Calculated properties

[r2SCAN+rVV10] pristine ZrN(100) surface, etch step *NH + HF(g) → F (on 1 Zr) + *NH-H (HF splitting its H-F bond; once the site has reacted with 1 HF), 1.36 nm² surface cell: N-H distance at the transition state (a bond that the reaction forms) = 1.74 Å, F-H distance at the transition state (a bond that the reaction breaks) = 0.99 Å, lower bound on the transition state's imaginary frequency = 192 cm-1